DFT results

LiAg3Ru2O6 (lithium silver ruthenium oxide) (C2/m) by r2SCAN meta-GGA → magnetic moment 0.33 μB per atom
ScMnGe (scandium manganese germanide) (P4/nmm) by HSE06 hybrid DFT → magnetic moment 1.24 μB per atom
tetragonal Heusler SnRh2Fe(1 0 0), thickness t = 6.1 Å by DFT (PBEsol) → magnetic moment 0.94 μB per atom
RbCrSe2 (rubidium chromium selenide) (R-3m) by mBEEF → magnetic moment 0.75 μB per atom
TaNb2VN4 (tantalum niobium vanadium nitride) (P3m1), (11-20) facet, thickness t = 7.2 Å by DFT (PBEsol) (remark: doubtful) → magnetic moment 0.04 μB per atom
Hf2TiIrO8 (hafnium titanium iridium oxide) (Cmm2) by DFT (PBEsol) → magnetic moment 0.01 μB per atom
FeCoNi3Pt3 (C2/m) by HISS → magnetic moment 1.20 μB per atom
Sn2VS4Se2 (C2/m) by rev-vdW-DF2 → magnetic moment 0.11 μB per atom
BiFeSbF8 (Cm) by revPBE0 → magnetic moment 0.36 μB per atom
Co-Ni-Cu compound Co2NiCu3 (P3m1) by MS0 → magnetic moment 0.71 μB per atom
Eu2PBr (R-3m) by r2SCAN meta-GGA → magnetic moment 3.49 μB per atom
LiFePb2O6 (lithium iron lead oxide), (010) slab, ≈8-Å-thick layer with the outermost Pb substituted by Zr, indices in the ordered crystal's lattice basis by r2SCAN meta-GGA → magnetic moment 0.30 μB per atom